DFT results

At the RPBE against the same mixture level, Ca2SbF4 (No. 164) (compare: mixture) shows an energy in RPBE above the mixture of its competing phases of 21 meV per atom. According to RPBE against the same mixture, Pb2Th3O8 (No. 139) (compare: mixture) has an energy in RPBE above the mixture of its competing phases of 20 meV per atom. At the RPBE against the same mixture level, CaPb3Se4 (No. 221) (compare: mixture) shows an energy in RPBE above the mixture of its competing phases of 8 meV per atom. According to RPBE against the same mixture, Y2Th5O13 (No. 1) (compare: mixture) has an energy in RPBE above the mixture of its competing phases of 46 meV per atom. According to RPBE against the same mixture, PtBe2 (No. 70) (compare: mixture) has an energy in RPBE above the mixture of its competing phases of -29 meV per atom. At the RPBE against the same mixture level, BaSrZr2O6 (No. 44) (compare: mixture) shows an energy in RPBE above the mixture of its competing phases of 10 meV per atom. According to RPBE against the same mixture, YPtIn (No. 189) (compare: mixture) has an energy in RPBE above the mixture of its competing phases of -63 meV per atom. At the RPBE against the same mixture level, Cu3MoO6 (No. 1) (compare: mixture) shows an energy in RPBE above the mixture of its competing phases of 84 meV per atom. According to RPBE against the same mixture, rhombohedral potassium hexafluoroarsenate (compare: mixture) has an energy in RPBE above the mixture of its competing phases of -190 meV per atom. At the RPBE against the same mixture level, K4TeI2 (No. 91) (compare: mixture) shows an energy in RPBE above the mixture of its competing phases of 44 meV per atom. According to RPBE against the same mixture, LaYGe3 (C2221) (compare: mixture) has an energy in RPBE above the mixture of its competing phases of 35 meV per atom. At the RPBE against the same mixture level, Li4ZnF6 (No. 5) (compare: mixture) shows an energy in RPBE above the mixture of its competing phases of 9 meV per atom.